Computed values

At the PBEsol level, In$_{3}$PAsSb (No. 156) shows an elastic constant C44 of 21.73 GPa. According to PBEsol, AgLa (No. 221) (fixed ScAg cell) has a density of states within about 0.2 eV of the Fermi level of 0.966 states/eV per atom, a mean Fermi velocity of 5.974 10⁵ m/s, an elastic constant C11 of 162.1 GPa, an elastic constant C12 of 204.3 GPa, an elastic constant C44 of 59.87 GPa and a Drude plasma energy (mean over directions) of 7.506 eV. According to PBEsol, NiCoFe$_{4}$ (No. 6) has a volume of 11.1 Å³/atom. According to mBJ, Pb2NiWO6 (I4/m) (remark: doubtful) has a hole mass (harmonic mean over directions) of 1.074 m_e. At the PBE level, La2Ag4CaCd (P4/mmm) shows a density of 7.061 g/cm³, a mean distance to the nearest neighbour of 3.191 Å, a lattice constant a of 5.202 Å, a lattice constant c of 7.490 Å and a mean distance from the Ca site to its 8 nearest neighbours of 3.233 Å. At the MACE-MPA-0 (machine-learned potential) level, CdMnS2 (R-3m) shows a formation energy of -0.52 eV/atom. At the PBEsol level, PbLi$_{2}$ (No. 225) shows a mean Fermi velocity of 6.657 10⁵ m/s, an elastic constant C11 of 17.16 GPa, an elastic constant C12 of 23.20 GPa, an elastic constant C44 of -8.42 GPa, a Drude plasma energy (mean over directions) of 5.714 eV and a resistivity times mean free path, ρλ (mean over directions) of 10.63 10⁻¹⁶ Ω m². At the PET-OMat-S (machine-learned potential) level, YSc2In3N6 (Cm) shows a shear modulus (Hill average) of 94.83 GPa, a Young's modulus (Hill average) of 238.5 GPa, a Poisson's ratio (Hill average) of 0.258, a longitudinal speed of sound in a polycrystal of 6.652 km/s, a transverse speed of sound in a polycrystal of 3.801 km/s and an elastic Debye temperature of 537.5 K. According to r²SCAN+rVV10, Sn$_{2}$Ge$_{2}$SSe$_{3}$ (No. 6) has an electron effective mass of 0.38 m_e. According to revPBE, HfSiO$_{4}$ (No. 65) (+1.5% strain applied along the [001] axis) has a lowest optical phonon at the zone centre (negative if imaginary) of 148.2 cm⁻¹. At the PBEsol level, ordered Ta$_{0.4}$Nb$_{0.6}$As (No. 166) shows a computed band gap of 0.00 eV. According to Stillinger-Weber (force field), a sheet of W3S5Te (+1.5% biaxial strain in its plane) has an energy relative to the unstrained cell of 5.672 meV/atom and a mean in-plane stress, positive in tension of 1.985 N/m. According to rev-vdW-DF2, TiAl (Cmmm) (on the lattice of MoAl) (remark: doubtful) has a mean Fermi velocity of 3.508 10⁵ m/s. According to PBEsol, In2Ga5AlN8 (Cm) (+1.5% biaxial strain in the (100) plane) has a lattice constant a of 21.80 Å, a lattice constant b of 3.299 Å, a lattice constant c of 5.739 Å, a density of 5.977 g/cm³, a mean distance to the nearest neighbour of 1.961 Å and a shortest distance from N to its first shell of neighbours of 1.894 Å. According to PET-OMAD-S (machine-learned potential), cubic Ag$_{2}$O has a lowest optical phonon at the zone centre (negative if imaginary) of 26.05 cm⁻¹. According to PBEsol, a freestanding sheet of BiSbTe$_{3}$ (biaxially strained in plane by +1.5%) has a mean distance to the nearest neighbour of 3.035 Å, a height between the outermost atoms of 7.350 Å, a shortest distance from Bi to its first shell of neighbours of 3.057 Å and a longest distance from Bi to its first shell of neighbours of 3.217 Å.